First-principles data

hybrid DFT (HSE06) predicts that AlAuV4C2 (P-6m2) has a theoretical E_gap of 0.00 eV.
DFT (r2SCAN) gives the (001) surface of Nb2V2C3 (C2/m) (10.0 Å film) an average nearest-neighbour interatomic distance of 2.021 Å, a film thickness measured between the outermost atomic centers of 8.228 Å and a shortest interatomic distance of 1.895 Å.
PET-OMat-S (machine-learned potential) gives the neutral tellurium self-interstitial (Te_i) in CsTe2O6 (Fd-3m) (36-atom cell, from the pure elements) a formation energy E_f of 2.38 eV.
DFT (PBEsol) gives Cd substituting for Cu in Cu2GeS3 (Imm2) (1 in 10) a ΔE_sub of 0.11 eV.
DFT (PBEsol) gives the (110) surface of SnGe2Se2Te (Cmc2_1) (5.7 Å film) an E_surf of 0.16 J/m².
DFT (r2SCAN) predicts that a neutral indium vacancy (VIn) (next to 2 N) in In6NPSb4 (Pmm2) (24-atom cell) has a density of states within about 0.4 eV of the Fermi energy of 0.277 states/eV per atom.
hybrid DFT (HSE06) gives Ag substituting for Mo in MoP2 (Cmc21) (25% Ag) a density of states within about 0.4 eV of the Fermi energy of 0.230 states/eV per atom.
DFT (PBEsol) gives a neutral arsenic vacancy (VAs) in In3AsSb2 (P1) (36-atom cell, from the pure elements) (remark: doubtful: a label or description may not fit the structure that was computed) a formation energy E_f of 0.40 eV.
DFT (r2SCAN) gives niobium substituting for vanadium (Nb_V) in VGaO4 (Cmcm) (1 in 6) an a of 5.617 Å, a lattice parameter b of 8.252 Å, a c-axis lattice parameter of 6.022 Å, a mean distance between the dopant and its 4 nearest neighbours of 1.847 Å and a lattice volume change on a per-atom basis of 1.542 %.
DFT (r2SCAN) predicts that the (100) surface of CaBaSb (P4/nmm) (4.9 Å film) has an E_surf of 0.38 J/m².
DFT-LDA predicts that LaZn2GaGe (Imm2) has a theoretical E_gap of 0.00 eV.
PET-OMat-S+D3(BJ) (machine-learned potential) gives Bi4Sb2S2Te7 (P1) a bulk modulus B of 37 GPa.